Computed values

When the reaction Mo(NtBu)2(NMe2)* + H2 → MoH(NtBu)2* + HNMe2 on AlN(0001), with NH2 on three in four of the top Al atoms and NH3 on the rest, carrying the product of N-H* + Mo(NtBu)2(NMe2)2 → N-Mo(NtBu)2(NMe2)* + HNMe2 (1.00 nm² cell, gas at 10 Pa) is calculated with transition-state theory on ωB97M-V//r2SCAN+rVV10 (remark: not checked against measurements; the adsorbed and transition states count from slightly different forms of the surface; the polar slab has an unscreened field; the precursor's own reaction is doubtful; the reference surface relaxed to a lower form), the Arrhenius activation energy referenced to the adsorbed state at 250 °C is 1.88 eV and the log10 k_fwd (k_fwd in s⁻¹, adsorbed reactant) at 250 °C is -8.8. We ran RPBE//rev-vdW-DF2 on the reaction Co(Cp)* + H* → Co* + CpH* on Si-terminated CoSi2(111) (remark: the saddle is only one stage's, and another may be higher; DFT didn't follow the whole path) and found that its ΔE‡ from the separately adsorbed reactants is 1.97 eV. We ran DFT (r2SCAN) on Ga,Ta-codoped polar orthorhombic Hf0.5Zr0.5O2 (Pca2₁) with 3.12% Ga and 3.12% Ta on the cation sites (stress-free, one quasi-random Hf15Zr15GaTaO64 cell, uniform polarization reversal with the polar and spacer layers swapping roles) (remark: the same calculation in r2SCAN+rVV10 missed its lab check; another path to the same state is lower; real films switch at far lower fields) and found that its intrinsic coercive field from the maximum slope of the switching path, forward is 10.4 MV/cm and its backward-switching intrinsic Ec, from the steepest gradient of the energy–polarization path is 10.5 MV/cm. We ran r2SCAN+rVV10 on the reaction Si-O + HCl → Si-Cl + H-O of one molecule with one Si-O bond in organosilicate glass (SiCOH) with one methyl group to three Si (modelled as Si30C10O55H30) (at one 1.65 Å bond picked for a low transition state, with the attacked Si bonded to 3 O and 1 C, and the leaving O to 2 Si at an angle of 122° to the bond, in the product) (remark: the glass is a bond-switching model) and found that its Bader atomic charge Q of the attacked silicon centre is 3.07 e, its partial charge (Bader) on the leaving O is -1.46 e, its Bader charge of the chlorine from the molecule is -0.76 e and its q_Bader(transferred H) is 0.64 e. When the gas-phase dissociation NHSiMe3⁺ (rearranged) → (CH3)2SiNH + CH3⁺ (parent molecule: trimethylsilylaminyl radical) is calculated with ωB97M-V//ωB97X-D3(BJ) (remark: not checked against measurements), the E_diss at 0 K is 5.95 eV. When the O atom occupying a grain-boundary interstice in hcp Ru, asymmetric 22° boundary, (10 -9 -1 7)/(5 -11 6 7) (site ranked 40 of 136 from the most stable by a learned potential, 0.84 solute atoms per nm²) is calculated with LAK + Landauer transport (remark: the same calculation in r2SCAN missed its lab check on pure metals' clean boundaries), the impurity-induced excess boundary resistance (resistance × area) is 0.029 fΩ m², the specific resistance is 0.693 fΩ m², the average electron reflection coefficient, incident from the (10 -9 -1 7) grain is 51.9 %, the average electron reflection coefficient, incident from the (5 -11 6 7) grain is 53.0 % and the Landauer–Büttiker conductance per unit area is 0.7569 ×10¹⁵ S/m². We ran r2SCAN+rVV10 on a shorted capacitor of wurtzite GaN (0001) between Ta(110) electrodes (8 cation planes thick, bcc Ta strained to fit the film, single domain, at the interface that the polarization points toward) (remark: not checked against measurements; an interface reacted; the film reconstructed here) and found that its N_contacts/A for N(film)–Ta(electrode) is 29.7 per nm², its shortest N(film)–Ta(electrode) distance is 2.00 Å, its ⟨d⟩ of N(film)–Ta(electrode) contacts is 2.17 Å, its N_contacts/A for Ga(film)–Ta(electrode) is 22.8 per nm², its shortest Ga(film)–Ta(electrode) distance is 2.71 Å and its ⟨d⟩ of Ga(film)–Ta(electrode) contacts is 3.00 Å. We ran RPBE on Co/Mo(110) (single adatom) (remark: the same calculation in r2SCAN+rVV10 missed its lab check on barriers; functionals disagree on its spin) and found that its hopping barrier along the easiest diffusion direction is 0.442 eV.